Within HSE06, orthorhombic Sn6SiGeO16 (Immm) (remark: doubtful: it includes the strain energy of another functional's geometry) is found to have an energy relative to the composition-weighted average of Sn3GeO8 and Sn3SiO8 in their Cmmm forms of 2.255 meV per atom.